{"formula": "clean Ru(0001) surface versus an a-SiO2 surface with 4.1 OH groups per nm²", "case": "initial uptake of bis(cyclopentadienyl)ruthenium after the inhibitor 3-hexyne (100 Pa; a layer with a one-molecule gap in each cell wherever it stays), under 10 Pa of precursor", "xc": "transition-state theory on optB88-vdW//r2SCAN+rVV10 (no better than guessing on published processes)", "remark": "r2SCAN+rVV10 missed its lab check on sticking probabilities; first steps on ideal surfaces, not a film's selectivity; one patch of a glass that a learned potential made; the slab has a lower form; this approach missed its lab check on selectivity; uptake on Ru(0001) is rough", "log10[uptake rate on Ru(0001) / uptake rate on SiO2] at 150 °C": 1.8, "log10[uptake rate on Ru(0001) / uptake rate on SiO2] at 250 °C": 0.6, "log10[uptake rate on Ru(0001) / uptake rate on SiO2] at 350 °C": -0.3}